## ordered Ta$_{0.25}$Nb$_{0.75}$NO (#5)
PBEsol results
bulk modulus: 199 GPa

## Zn$_{2}$PtZr (#216)
PBEsol results
bulk modulus: 153 GPa

## NiY$_{2}$P (#38)
SevenNet-0 (machine-learned potential) results
bulk modulus: 82 GPa

## Pt$_{3}$NiPd$_{2}$Si$_{4}$ (#38)
r2SCAN results
bulk modulus: 197 GPa